First-principles data

Within r2SCAN, La2O(CN2)2 (C2/c) is found to have a magnetic moment per atom of 0.0 μ_B/atom.
Sr2Ir2Sn intermetallic (C2/c) was studied in r2SCAN, where its magnetic moment per atom equals 0.0 μ_B/atom.
Within r2SCAN, CePt3 intermetallic (Pm-3m) is found to have a magnetic moment per atom of 0.0 μ_B/atom.
Within r2SCAN+U, Ac2CoMnO6 (P63mc) is found to have a magnetic moment per atom of 0.0 μ_B/atom.
CdTiGeO5 (C2/c) was studied in r2SCAN, where its magnetic moment per atom equals 0.0 μ_B/atom.
Within PBE, Ba2NdBiO6 (barium neodymium bismuth oxide) (Fm-3m) (remark: 4f moments left out) is found to have a magnetic moment per atom of 0.0 μ_B/atom.
Ba5MgBi2Sb2 (Cm) was studied in HSE06, where its magnetic moment per atom equals 0.0 μ_B/atom.
manganotapiolite (manganese(II) tantalate) was studied in r2SCAN+rVV10, where its magnetic moment per atom equals 0.0 μ_B/atom.
Within r2SCAN+D4, Hg3AsSe4I (P31c) is found to have a magnetic moment per atom of 0.0 μ_B/atom.
Within PBEsol, CdPoO3 (R3c) is found to have a magnetic moment per atom of 0.0 μ_B/atom.
SBr2 (Cc) was studied in rev-vdW-DF2, where its magnetic moment per atom equals 0.0 μ_B/atom.
Within PBE, Hf5GeC4 (P63/mmc) is found to have a magnetic moment per atom of 0.0 μ_B/atom.
Zr3MoCdAl2 intermetallic (Pmmm) was studied in r2SCAN, where its magnetic moment per atom equals 0.0 μ_B/atom.
Within r2SCAN+rVV10, Si4As2Te3 (P-3) is found to have a magnetic moment per atom of 0.0 μ_B/atom.
double perovskite La2NiOsO6 was studied in r2SCAN, where its magnetic moment per atom equals 0.0 μ_B/atom.
Within r2SCAN+U, Mn4O5(OH)3 (P1) is found to have a magnetic moment per atom of 0.0 μ_B/atom.
Within r2SCAN+rVV10, AgBi2F12 (silver bismuth fluoride) (P-1) is found to have a magnetic moment per atom of 0.0 μ_B/atom.
Within r2SCAN, K7Ba4Bi5 intermetallic (I-4) is found to have a magnetic moment per atom of 0.0 μ_B/atom.
Within r2SCAN+rVV10, LuTaOTe2 (R-3m) is found to have a magnetic moment per atom of 0.0 μ_B/atom.
Within PBE, MgTi10H8 (magnesium titanium hydride) (Immm) is found to have a magnetic moment per atom of 0.0 μ_B/atom.
Within r2SCAN, KBaFe4O8 (potassium barium iron oxide) (R3) is found to have a magnetic moment per atom of 0.1 μ_B/atom.
Ca2Co3O8 (P-1) was studied in r2SCAN+U (remark: the magnetic order is undecided), where its magnetic moment per atom equals 0.1 μ_B/atom.
NaNiF2 (sodium nickel fluoride) (P4/mmm) was studied in r2SCAN, where its magnetic moment per atom equals 0.0 μ_B/atom.
Within r2SCAN, MgZn2-type ZrTc2 is found to have a magnetic moment per atom of 0.0 μ_B/atom.
Within r2SCAN, BaAl4 intermetallic (I4/mmm) is found to have a magnetic moment per atom of 0.0 μ_B/atom.
Within r2SCAN, Ca4Mg3In (Im-3m) is found to have a magnetic moment per atom of 0.0 μ_B/atom.
Within LDA, Bi2ZnO6 (bismuth zinc oxide) (P42/mnm) is found to have a magnetic moment per atom of 0.0 μ_B/atom.
Sr2MgH2O2 (I4/mmm) was studied in r2SCAN, where its magnetic moment per atom equals 0.0 μ_B/atom.
N4S4F4 (P-421c) was studied in r2SCAN+D4, where its magnetic moment per atom equals 0.0 μ_B/atom.
Hf6PtAs2 (hafnium platinum arsenide) (P-6) was studied in r2SCAN, where its magnetic moment per atom equals 0.0 μ_B/atom.
Ca2TiGeO6 (R-3) was studied in HSE06, where its magnetic moment per atom equals 0.0 μ_B/atom.
Within PBE, matlockite-type barium hydride chloride is found to have a magnetic moment per atom of 0.0 μ_B/atom.